Calculated properties

clean C54-TiSi$_2$(001) slab, F atom (bonded to Si of the surface) of reacted NF3 (split into N (on Si and Ti), F (on Si) and 2 × F (on Ti)), θ = 0.64 nm⁻² by PBEsol ΔSCF on r2SCAN+rVV10 geometries (remark: not checked against measurements; the thin slab distorts; the surface is metastable, as it has a lower form; other products may be lower) → F 1s XPS chemical shift referenced to F bonded to N in the free NF$_3$ molecule after addition of the adsorbate-free surface's work function -5.50 eV
GaN, complex of a sulfur atom occupying a nitrogen lattice site and fluorine in an interstitial position (S$_\text{N}$–F$_\text{i}$), charge 0, atom: F with 3 Ga at 1.98 to 2.07 Å, 1 S at 2.34 Å and 5 N at 2.35 to 2.45 Å, part of the defect by HSE06 ΔSCF on r2SCAN geometries (remark: such values missed their lab check, which had only other elements) → F 1s binding energy minus that of fluorine substituting for nitrogen in charge state +2 -3.35 eV
CH$_3$-terminated α-cristobalite SiO$_2$(101) (4.9 Si-CH$_3$/nm²), F atom (bonded to Si of the surface) of reacted NF3 (split into CH3F2N (with CH3 from the slab, with no bond to the surface) and F (on Si)), θ = 0.61 nm⁻² by r2SCAN ΔSCF on r2SCAN+rVV10 geometries (remark: not checked against measurements; other products may be lower) → F 1s core-electron binding energy shift (ΔCEBE) relative to F bound to N in an isolated NF$_3$ molecule -3.20 eV, initial-state contribution to the F 1s core-level shift relative to F bonded to N in gas-phase NF$_3$ -2.56 eV, core-hole screening part of the F 1s CLS relative to F bonded to N in an isolated NF$_3$ molecule -0.64 eV
Ru(0001) (clean surface), F atom (bonded to Si, and to Ru of the surface) of intact adsorbed SiMe3F, θ = 0.99 nm⁻² by RPBE ΔSCF on r2SCAN+rVV10 geometries (remark: not checked against measurements; at best metastable, as a reacted form is lower) → core-level F 1s binding-energy shift (relative to F bonded to Si in gaseous SiMe3F, after adding the adsorbate-free surface's work function) -0.98 eV